{"compound": "Mg3Au", "space_group": "P63cm", "system": "r2SCAN structure", "method": "r2SCAN + Boltzmann transport with a constant mean free path", "remark": "not checked against measurements", "transverse Lorentz-force magnetoresistance Δρ/ρ (mean over three axes, B × MFP = 100 T nm) [%]": 8.5, "transverse Lorentz-force magnetoresistance Δρ/ρ (mean over three axes, B × MFP = 1000 T nm) [%]": 110, "longitudinal orbital MR (three-axis average, field × mean free path = 100 T nm) [%]": 4.7, "longitudinal orbital MR (three-axis average, field × mean free path = 1000 T nm) [%]": 40}
{"compound": "EI fragmentation of gaseous Sb(SiH3) to Sb⁺ (Sb(SiH3) + e⁻ → Sb⁺ + SiH3 + 2e⁻)", "method": "PBE0-D3(BJ)//ωB97X-D3(BJ)", "remark": "not checked against measurements; an atom's spin-orbit lowering may be too small", "0 K thermochemical limit for the reaction [eV]": 10.97}
{"compound": "amorphous SiO2 surface with an OH density of 4.1 nm⁻²", "system": "tetrakis(dimethylamido)hafnium adsorbed on a full inhibitor layer of 1,2,4-triazole (bound by triazole + OH* → C2H2N3* + H2O; 3.4 per nm²), in-plane cell area 1.45 nm²", "method": "optB88-vdW//r2SCAN+rVV10", "remark": "not checked against measurements; one patch of a glass that a learned potential made; the slab has a lower form", "E_ads of the molecule (negative = bound) [eV]": -1.27}
{"compound": "reaction Ni(iPr-dad)* + O* → Ni(CH3CH(CH3)NCHCHNC(CH3)CH3)* + OH* on Ni(111)", "system": "iPr-dad: 1,4-diisopropyl-1,4-diazabutadiene", "method": "rev-vdW-DF2", "remark": "this method missed its lab check", "transition-state energy relative to the separately adsorbed reactants [eV]": 0.92}
{"compound": "SiH2I* ⟶ SiHI* + H* dissociation on the mixed Ru/Si-terminated (110) facet of RuSi (CsCl type)", "method": "optB88-vdW//rev-vdW-DF2", "remark": "the same calculation in rev-vdW-DF2 missed its lab check", "energy barrier for the surface reaction from the adsorbed initial state [eV]": 0.88}
{"compound": "A-lanthanum oxide", "system": "B replacing O, lattice site of multiplicity 1 and Wyckoff letter a, bonded to 6 La and 6 O, bond lengths averaging 2.94 Å", "method": "r2SCAN with HSE06 band edges", "remark": "r2SCAN misplaces the host's 4f levels; an unsure finite-size correction; the host's gap may be too narrow", "(+5/+1) level relative to the valence band maximum [eV]": 3.41, "(+5/+1) level's depth below the conduction band minimum [eV]": 1.87}
{"compound": "the reaction CH2C* → CHC* + H* on Al/Sc-terminated Al3Sc(111)", "method": "RPBE//rev-vdW-DF2", "remark": "not checked against measurements", "energy of reaction with all species adsorbed separately [eV]": 0.46}
{"compound": "AlEt3 adsorbed on Si(100)-(2×1), with one Cl on each dimer atom", "system": "coverage 0.85 per nm², reacted: split into AlC4H10Cl (with Cl from the surface, unbound) and C2H5 (on Si), 1 Al-C bond opened", "method": "rev-vdW-DF2//r2SCAN+rVV10", "remark": "not checked against measurements; counts from the monomer, though the vapour can be largely dimers; other products may be lower", "adsorption energy of the reacted state relative to the gas-phase molecule (negative if exothermic) [eV]": -1.59}
{"compound": "hydroxylated monoclinic ZrO2(-111), with 4.5 bridging OH per nm²", "system": "dicarbonyl(cyclopentadienyl)(ethyl)ruthenium adsorbed, 1.33 nm² cell, gas at 10 Pa", "method": "transition-state theory on r2SCAN+rVV10", "remark": "not checked against measurements", "log10(equilibrium coverage) of the molecularly adsorbed species at 250 °C, as a fraction of sites and with reactions neglected": -6.4}
{"compound": "amorphous ZrO2 sandwiched between TiN(001) electrodes with 5.2 additional O atoms/nm²", "system": "Ti atom (bonded to 2 O at 1.92 to 2.00 Å and 4 N at 2.10 to 2.29 Å; 0.6 Å outside the electrode's outer plane) in a stack", "method": "r2SCAN ΔSCF", "remark": "atoms' shifts narrowly missed their lab check; one small model of the interface", "Ti 2p3/2 core-electron binding energy (CEBE) from the Fermi level, with one-line calibration to experiment [eV]": 456.32, "Ti 2p core-level shift (CLS) with respect to the mean line inside the electrode [eV]": 1.23}
{"compound": "a-Si3N4 slab terminated by NH2 (4.3 nm⁻²) and NH (4.3 nm⁻²)", "system": "inhibitor layer of chlorotrimethylsilane (bound by SiMe3Cl + H* → SiC3H9* + HCl), in-plane cell area 1.16 nm²", "method": "r2SCAN+rVV10", "remark": "this method missed its lab check on layers' densities and losses; one patch of a glass that a learned potential made; the slab has a lower form; this layer may not form", "ΔE per molecule added, θ = 0 → 0.9 nm⁻² [eV]": 0.16, "ΔE per molecule added, θ = 0.9 → 1.7 nm⁻² [eV]": 0.16}
{"compound": "bare, unpassivated (110) RuAl", "system": "Zn atom (bonded to 2 C, and to 2 Ru of the surface) of intact adsorbed ZnMe2, at a coverage of 1.00/nm²", "method": "PBEsol ΔSCF on r2SCAN+rVV10 geometries", "remark": "its lab check passed, but had no case like this; its calibration, in a metal, may not carry over; at best metastable, as a reacted form is lower", "Zn 2p3/2 core-level binding energy (CLBE, Fermi-level reference, aligned to one measured peak) [eV]": 1021.30}